First-principles data

## SrH12O6Cl2 [P321]
HISS results
theoretical widest gap near the Fermi level: 7.192 eV
theoretical gap between filled and empty levels: 7.192 eV

## anhydrous phase B-type Mg₁₄Ge₅O₂₄
N12-SX results
theoretical widest gap near the Fermi level: 5.826 eV
theoretical gap between filled and empty levels: 5.826 eV